Q: What does r2SCAN ΔSCF give for an O atom (neighbours Zn at 1.86 Å (which has 3 O), Ga at 1.87 Å (4 O), Ga at 1.97 Å (4 O); 2.21 Å from the defect) at an O vacancy (charge +2; the missing O was bonded to 1 Ga and 3 Zn; nearest metals Ga at 2.1 Å, Zn at 2.2 Å, Zn at 2.4 Å, Zn at 3.1 Å and Zn at 3.1 Å) in gallium zinc oxide (amorphous, 1 Ga per 2 Zn) (remark: not checked against measurements; a learned potential made the glass; without the cell's charged background, about 0.2 eV higher per unit of positive charge)?
A: The O 1s core-level binding energy shift relative to the O average in the defect-free film is 0.61 eV.

Q: What does HSE06 ΔSCF on r2SCAN geometries give for the O atom (of those within 4 Å) whose 1s level changes most at an O vacancy (charge 0) in a-InGaZnO (In:Ga:Zn = 5:1:3) (remark: not checked against measurements; a learned potential made the glass; some sites may ionize in a larger cell; some sites aren't minima in HSE06)?
A: The avg. ΔBE(O 1s) (15 sites, vs. mean O BE of the defect-free film) is -0.07 eV, the O 1s core-level binding energy shift relative to the O average in the defect-free film (minimum over 15 sites) is -1.10 eV, the XPS binding-energy shift of O 1s from the oxygen average in the defect-free film (highest value among 15 sites) is 0.59 eV and the 1σ of the O 1s CLS (N = 15 sites) is 0.40 eV.

Q: What does r2SCAN ΔSCF give for an O atom (neighbours Zn at 2.02 Å (which has 4 O), Ga at 2.10 Å (5 O), In at 2.22 Å (6 O), In at 2.24 Å (6 O)) in a-InGaZnO (In:Ga:Zn = 3:1:2) (quenched structure 2, no defects) (remark: not checked against measurements; a learned potential made the glass)?
A: The O 1s core-level binding energy shift relative to the O average in the defect-free film is -0.18 eV.

Task: estimate the HSE06 ΔSCF on r2SCAN geometries result for an O atom (neighbours Ga at 1.88 Å (which has 4 O), Ga at 1.89 Å (5 O), Ga at 1.93 Å (5 O)) in amorphous InGaZnO4 of low density (5.53 g/cm³) (defect-free, quenched sample 7) (remark: not checked against measurements; a learned potential made the glass).
Answer: O 1s core-level binding energy shift relative to the O average in the defect-free film 0.43 eV

Q: What does PBEsol ΔSCF on r2SCAN geometries give for interstitial B in monoclinic HfO2 (charge +1, atom: O with 1 B at 1.41 Å and 3 Hf at 2.15 to 2.30 Å, 1.4 Å from the defect) (remark: such values missed their lab check)?
A: The ΔEB(O 1s) relative to the same site in the perfect lattice is 2.00 eV and the O 1s core-level binding energy shift relative to the average over O sites in the perfect crystal is 1.76 eV.

Q: What does LAK ΔSCF on r2SCAN geometries give for an O atom (of a hydroxyl; neighbours Zn at 1.99 Å (which has 4 O), Zn at 2.08 Å (4 O), In at 2.35 Å (6 O); H at 0.971 Å; 0.97 Å from the defect) at interstitial H (charge -1; as a hydroxyl; nearest metals Zn at 2.4 Å, Zn at 2.5 Å, In at 2.7 Å, Zn at 2.9 Å and Zn at 3.3 Å) in a-InGaZnO (In:Ga:Zn = 5:1:6) (remark: a learned potential made the glass; it may ionize in a larger cell; metals trap two of the electrons, and in HSE06 such forms are almost never as stable as charge +1; without the cell's charged background, about 0.2 eV higher per unit of positive charge)?
A: The O 1s core-level binding energy shift relative to the O average in the defect-free film is 2.54 eV.

Task: estimate the HSE06 ΔSCF on r2SCAN geometries result for interstitial H complexed with substitutional C on the O site in c-In2O3 (charge -1, atom: O with 4 In at 2.09 to 2.36 Å, 2.8 Å from the defect) (remark: such values missed their lab check).
Answer: O 1s core-level binding energy shift from the defect-free crystal -0.82 eV

Task: estimate the HSE06 ΔSCF on r2SCAN+rVV10 geometries result for an O atom (bonded to H and C; donating an H bond to O) of intact adsorbed acetylacetone (enol) on bare Ge(100), with buckled dimers (p(2×2)) (coverage 0.78 per nm²) (remark: not checked against measurements).
Answer: core-level O 1s binding-energy shift (relative to O bonded to H and C in gaseous Hacac) -1.99 eV

Task: estimate the r2SCAN ΔSCF result for interstitial H in α-Al2O3 (charge -1, atom: O with 4 Al at 1.84 to 2.16 Å, 3.5 Å from the defect) (remark: such values missed their lab check).
Answer: O 1s core-level binding energy shift from the defect-free crystal -0.60 eV, initial-state contribution to the O 1s core-level shift relative to the perfect crystal -0.54 eV and final-state contribution to the O 1s core-level shift relative to the perfect crystal -0.06 eV

Q: What does PBEsol ΔSCF on HSE06 geometries give for an O atom (bonded to 2 Hf at 2.09 to 2.10 Å and 1 Zr at 2.21 Å; 0.3 Å from the defect's centre; 5.5 Å into the orthorhombic Hf0.5Zr0.5O2 from the interface) at an O vacancy (charge +2; 5.7 Å into the orthorhombic Hf0.5Zr0.5O2 from the interface) in a stack of o-phase Hf0.5Zr0.5O2(100) on an amorphous SiO2 layer (remark: atoms' shifts narrowly missed their lab check; one small model of the interface; the alloy is an ordered stand-in; atoms move off their sites; the defect has rebonded away from its first site)?
A: The core-level O 1s binding-energy shift (relative to the mean line inside the orthorhombic Hf0.5Zr0.5O2 without the defect) is 0.40 eV, the initial-state part of the O 1s shift (relative to the mean line inside the orthorhombic Hf0.5Zr0.5O2 without the defect) is 0.47 eV and the O 1s core-level shift due to final-state effects, taking as reference the mean line inside the defect-free orthorhombic Hf0.5Zr0.5O2 film is -0.07 eV.

Q: What does r2SCAN ΔSCF give for an O atom (bonded to 1 Si at 1.65 Å and 2 Hf at 2.04 to 2.15 Å; bonded to the added Si; 4.6 Å into the amorphous HfO2 from the electrode's outer plane) at Si on Hf's site (3.2 Å into the amorphous HfO2 from the electrode's outer plane) in a stack of amorphous HfO2 between Ti3AlC(001) electrodes (remark: atoms' shifts narrowly missed their lab check; one small model of the interface; the stack's own moments are left out; the shift's zero is unsure by a few tenths of an eV)?
A: The O 1s binding energy shift with respect to the average in defect-free amorphous HfO2 at 3–5.5 Å from the metal is 1.18 eV.

Task: estimate the LAK ΔSCF on r2SCAN geometries result for an O atom (neighbours Ga at 1.90 Å (which has 4 O), Zn at 1.94 Å (4 O), Zn at 1.98 Å (3 O), Zn at 2.05 Å (3 O); 3.17 Å from the defect) at an O vacancy (charge 0; the missing O was bonded to 4 Zn; nearest metals Zn at 1.5 Å, Zn at 1.8 Å, Zn at 1.9 Å, Zn at 3.2 Å and Zn at 3.3 Å) in a-InGaZnO (In:Ga:Zn = 1:1:4) (remark: not checked against measurements; a learned potential made the glass).
Answer: O 1s core-level binding energy shift relative to the O average in the defect-free film 0.43 eV

Task: estimate the r2SCAN ΔSCF result for the O atom (of those within 4 Å) whose 1s level changes most at interstitial H (charge -1) in amorphous Ga2O3 (a-Ga2O3) (remark: not checked against measurements; a learned potential made the glass; without the cell's charged background, about 0.2 eV higher per unit of positive charge; some sites aren't minima in HSE06; some sites include a lasting rearrangement of the glass; most sites probably have a lower form).
Answer: avg. ΔBE(O 1s) (16 sites, vs. mean O BE of the defect-free film) -0.38 eV, O 1s core-level binding energy shift relative to the O average in the defect-free film (minimum over 16 sites) -1.41 eV and XPS binding-energy shift of O 1s from the oxygen average in the defect-free film (highest value among 16 sites) 0.58 eV

Task: estimate the r2SCAN ΔSCF result for interstitial Pt in α-quartz SiO2 (P3_221) (charge +2, atom: O with 2 Si at 1.69 Å and 1 Pt at 2.00 Å, 2.0 Å from the defect) (remark: such values missed their lab check).
Answer: O 1s core-level binding energy shift from the defect-free crystal 3.41 eV, initial-state contribution to the O 1s core-level shift relative to the perfect crystal 4.07 eV and final-state contribution to the O 1s core-level shift relative to the perfect crystal -0.66 eV

Task: estimate the LAK ΔSCF on r2SCAN geometries result for an O atom (neighbours Ga at 1.77 Å (which has 3 O), Zn at 1.96 Å (4 O), Zn at 2.02 Å (4 O); 1.86 Å from the defect) at an O vacancy (charge +2; the missing O was bonded to 1 Ga and 2 Zn; nearest metals Zn at 2.0 Å, Ga at 2.0 Å, Zn at 2.5 Å, Zn at 3.2 Å and Ga at 3.2 Å) in gallium zinc oxide (amorphous, 1 Ga per 5 Zn) (remark: not checked against measurements; a learned potential made the glass; without the cell's charged background, about 0.2 eV higher per unit of positive charge).
Answer: O 1s core-level binding energy shift relative to the O average in the defect-free film 0.72 eV

Q: What does r2SCAN ΔSCF give for antisite O on the N sublattice complexed with antisite N on the O sublattice in sinoite (Si2N2O) (charge -2, atom: O with 3 Si at 1.76 to 2.27 Å, part of the defect) (remark: such values missed their lab check)?
A: The O 1s core-level binding energy shift from the defect-free crystal is -3.94 eV, the initial-state contribution to the O 1s core-level shift relative to the perfect crystal is -3.20 eV and the final-state contribution to the O 1s core-level shift relative to the perfect crystal is -0.74 eV.